Calculated properties

[PBE] Heusler Pd2ZrAl (Fm-3m, cubic): magnetic moment = 0.00 μB/atom
[r2SCAN] Rb2SrOs2O7 (I4/mmm, tetragonal): magnetic moment = 0.00 μB/atom
[r2SCAN] Nb3MoCo8Al4 (Pm-3m, cubic): magnetic moment = 0.56 μB/atom
[PBE] Mo6OsAs (Pm-3): magnetic moment = 0.00 μB/atom
[r2SCAN+rVV10] CsMgFeSe2S (Cmcm, orthorhombic): magnetic moment = 0.00 μB/atom
[r2SCAN+U] FeMoO3 (P-1): magnetic moment = 0.00 μB/atom
[HSE06] CsTiO2 (P1, triclinic): magnetic moment = 0.00 μB/atom
[r2SCAN] LiBaMg (Cmcm, orthorhombic): magnetic moment = 0.00 μB/atom
[HSEsol] chalcopyrite CuInTe2: magnetic moment = 0.00 μB/atom
[r2SCAN+rVV10] Ra3(O2)F4 (P21/c, monoclinic): magnetic moment = 0.00 μB/atom
[r2SCAN+rVV10] KOH·2H2O (P4mm): magnetic moment = 0.00 μB/atom
[r2SCAN+U] Mn2ScWO6 (P1, triclinic): magnetic moment = 0.00 μB/atom
[PBE0] SrSiF6 (F-43m, cubic): magnetic moment = 0.00 μB/atom
[r2SCAN] Co2Ni2B (Ibam): magnetic moment = 0.85 μB/atom
[r2SCAN+U] Sr2TaVO6 (C2/m): magnetic moment = 0.00 μB/atom
[r2SCAN] MnIrGe (P63/mmc, hexagonal): magnetic moment = 0.00 μB/atom